DFT results

Ba2OS (R-3m) | HSE06@PBE | computed band gap: 3.04 eV
Ti₃WIrCu₅ (Amm2, orthorhombic), at p = 2 GPa | DFT-r2SCAN | computed band gap: 0.00 eV
ordered Sc₀.₇₅In₀.₂₅N (C2/c, monoclinic) | DFT-PBE | computed band gap: 1.12 eV
ordered Hf₀.₇₅Zr₀.₂₅SSe (P3m1, trigonal), (0001) biaxial strain, ε = +2.4% | DFT-r2SCAN | computed band gap: 0.96 eV